DFT results

Crystal & Space group & Case & Functional & Remark & Result \\
\hline
SrCaFeBiO6 & F-43m, no. 216 & in the unit cell of BaCaFeBiO6 & vdW-DF-cx & doubtful & density of states within about 0.2 eV of the Fermi level 0.170 states/eV per atom; spin polarisation near the Fermi level -79.23 % \\
ScBN2 & Amm2 & - & rVV10 & - & formation energy -0.7 eV/atom \\